formula & space group & system & functional & remark & average outward breathing displacement of the defect's nearest neighbours [angstrom] & largest displacement of a host atom [angstrom] \\
\hline
monoclinic Cu$_{5}$LaBa$_{2}$S$_{6}$ & C2/m & neutral Va$_{\mathrm{Cu}}$ defect (next to 1 Cu and 4 S), periodic cell with 42 atoms & DFT (PBEsol) & doubtful: a label or description may not fit the structure that was computed & -0.505 & 2.448 \\
hexagonal Ga$_{3}$RhCa$_{3}$Ge$_{2}$ & P$\bar{6}$2m & neutral Va$_{\mathrm{Ga}}$ defect, periodic cell with 27 atoms & r2SCAN meta-GGA & - & 0.075 & 0.196 \\